DFT results

crystal, space group, case, functional, remark, result
O abstraction from N2O* forming N2* and O* on Mo(110) functionalized with 2.3 acac per nm², -, "1.75 nm² cell, acac: acetylacetonate", harmonic transition-state theory on rev-vdW-DF2, "this method missed its lab check on clean surfaces' barriers; the layer rearranges into a higher form than its reference, and a lower one may exist; an adsorbed state may be short-lived; it may split as it lands; the layer has a lower arrangement that the search missed", log10 of the forward rate constant in s⁻¹ (200 °C) 12.9; log10 of the forward rate constant in s⁻¹ (300 °C) 12.9; log10 of the forward rate constant in s⁻¹ (400 °C) 13.0
aq. reaction producing NH3 + P(O)(OH)2(OHfF3) from H3PO4 + HfF3(NH2), -, "undissociated molecules at 1 mol/L in pure water, no explicit solvent", r²SCAN-D4/SMD//B3LYP-D4, checked against only a few measurements, Gibbs energy of reaction at 25 °C -79.7 kJ/mol
cubic Mo3Si (trimolybdenum silicide), #223, "vacancy-mediated migration of Al, on Mo's site, paired with a vacancy of Mo", r2SCAN, this method missed its lab check; an upper bound, activation energy of diffusion at a fixed vacancy concentration 2.16 eV
a-Ga2O3, -, "O atom (bonded to 3 Ga; 3.78 Å from the defect) at an O vacancy (charge 0; the missing O was bonded to 3 Ga; nearest metals Ga at 1.4 Å, Ga at 1.5 Å, Ga at 2.3 Å, Ga at 3.3 Å and Ga at 3.3 Å)", HSE06 on r²SCAN geometries, such values missed their lab check; a learned potential made the glass, quadrupole coupling C_Q of ¹⁷O 4.70 MHz
single Ag atom adsorbed on the Ti(0001) surface at a biaxial tensile strain of 3%, -, -, PBEsol, not checked against measurements, hopping diffusion barrier in the easiest direction 0.053 eV
diffusion of the pair of substitutional Ge and a vacancy on Si sites along the Σ13 (510)[001] symmetric tilt grain boundary in diamond-cubic Si, -, charge 0, DD-PBE0, not checked against measurements, segregation energy from the same defect in bulk Si (negative if bound) -1.53 eV
"a 2-atom Ru cluster on Ge(100)-(2×1), with one H on each dimer atom", -, "lowest form found, including any reaction with the surface", rev-vdW-DF2, "the same calculation in r2SCAN+rVV10 missed its lab check; an atom lies within the surface; it reacts with the surface, and a lower structure may well be missing", binding energy per atom against isolated adatoms (positive if bound) -0.02 eV
reaction CoCp(CO)2(g) + 2 SiH3CH3(g) → CoSi2(s) + CpH(g) + 2 CO(g) + 3/2 H2(g) + 2 CH4(g), -, -, ωB97M(2) with measured sublimation enthalpies and rev-vdW-DF2's formation energy of the solid, the same calculation in ωB97M-V missed its lab check, reaction enthalpy at 298 K 0.80 eV